Calculated properties

According to r2SCAN+rVV10, titanium tantalum selenide (TiTaSe) [No. 129] has a bulk elastic modulus of 73 GPa.

According to r2SCAN+rVV10, the (101) surface of MgZn4Te5 [I-4m2] has a specific surface energy of 0.50 J/m².